Task: estimate the r²SCAN result for Eu2Ta2O7Cl2 (space group C2/m).
Answer: Vzz(Ta) 14.2 ×10²¹ V/m², tantalum electric field gradient (EFG) asymmetry parameter 0.02, absolute value of the nuclear quadrupole coupling constant of tantalum 1087 MHz, highest pure quadrupole resonance frequency of tantalum 233 MHz, Vzz(Cl) 2.98 ×10²¹ V/m² and chlorine electric field gradient (EFG) asymmetry parameter 0.63

Q: What does r2SCAN+rVV10 give for Ge₄TeSe₃ (space group Pmn2₁)?
A: The mean Bader charge on germanium atoms is 0.62 e, the mean Bader charge on tellurium atoms is -0.41 e and the mean Bader charge on selenium atoms is -0.69 e.